First-principles data

cubic CsGeBr3 (Pm-3m)
functional: r2SCAN+rVV10
remark: has imaginary modes
most negative phonon frequency: -99 cm-1
highest lattice vibrational frequency: 187 cm-1
highest long-wavelength LO phonon frequency ω_LO: 161 cm-1

Ba₈Y₄CuW₃O₂₄ (#139)
functional: r2SCAN
remark: has imaginary modes
most negative phonon frequency: -57 cm-1
highest lattice vibrational frequency: 867 cm-1

BaCr5Se8 (C2/m)
functional: r2SCAN
remark: has imaginary modes
most negative phonon frequency: -38 cm-1
highest lattice vibrational frequency: 281 cm-1

Cu₂MnF₈ (#121)
functional: r2SCAN+U
remark: has imaginary modes
most negative phonon frequency: -83 cm-1

CaPdF4 (P21/c)
functional: r2SCAN
remark: has imaginary modes
most negative phonon frequency: -37 cm-1
highest lattice vibrational frequency: 488 cm-1
highest long-wavelength LO phonon frequency ω_LO: 488 cm-1

SrNb2V2O11 (Cm)
functional: r2SCAN
remark: has imaginary modes
most negative phonon frequency: -41 cm-1
highest lattice vibrational frequency: 1015 cm-1
highest long-wavelength LO phonon frequency ω_LO: 1013 cm-1

CaSn₄Te₅ (#139)
functional: r2SCAN+rVV10
remark: has imaginary modes
most negative phonon frequency: -24 cm-1
highest lattice vibrational frequency: 197 cm-1
highest long-wavelength LO phonon frequency ω_LO: 173 cm-1

Ba₂NdBiO₆ (#12)
functional: r2SCAN
remark: has imaginary modes
most negative phonon frequency: -25 cm-1
highest lattice vibrational frequency: 669 cm-1

SiSe (#74)
functional: r2SCAN+rVV10
remark: has imaginary modes
most negative phonon frequency: -62 cm-1

La₂GeMoO₈ (#82)
functional: r2SCAN
remark: has imaginary modes
most negative phonon frequency: -37 cm-1
highest lattice vibrational frequency: 901 cm-1

PdHfF₆ (#225)
functional: r2SCAN
remark: has imaginary modes
most negative phonon frequency: -34 cm-1
highest lattice vibrational frequency: 665 cm-1

RbH2PO4 (I-42d)
functional: r2SCAN
remark: has imaginary modes
most negative phonon frequency: -759 cm-1
highest lattice vibrational frequency: 1407 cm-1
highest long-wavelength LO phonon frequency ω_LO: 1385 cm-1